Computed values

formula, symmetry, system, method, remark, computed VBM–CBM gap [eV], expt.
Rb3AuBr2, Immm, at the lattice parameters of Rb3AuI2, r²SCAN, -, 3.58, -
Sr2Ta2O7, Cmcm, shear strain of +3.38% between the [100] and [001] directions, HSE06, -, 4.39, unstrained Sr2Ta2O7 (Cmcm): band gap = 4.6 eV (powder)
γ-MgH2, Pbcn, relaxed from the Pbcn phase, HSE06, -, 4.74, -
LaCd5, P6/mmm, at the lattice parameters of LaAg5, r²SCAN+D3(BJ), -, 0.00, -
InCuSnS3, P2_1/m, -, PBEsol, -, 0.56, -
MgSe, P4_2/mnm, -, HSE06, -, 3.60, "MgSe (zinc blende, F-43m): band gap = 4.05 eV (300 K)"
Sc2CuAg, P4/mmm, -, vdW-DF-cx, -, 0.00, -
Al2BP2As, I-4m2, "-2.4% biaxial strain in (001), no Poisson relaxation", DSH, -, 1.47, -
Lu3SeP2, Immm, -, HSE06, -, 0.00, -
VOBr, Pmmn, -, HISS, -, 3.39, -
Y2In2GaN5, R-3m, "-2.25% biaxial strain in (10-10), no Poisson relaxation", HSE06, -, 2.68, -
Sn2GeSe2S, Cm, -, r²SCAN, doubtful: it relaxed to a cell whose proportions differ from the given one's by over 8%, 0.22, -